Calculated properties

Zr6RuOs2 (space group I4/mmm)
functional: DFT (r2SCAN)
volume: 19.1 Å³/atom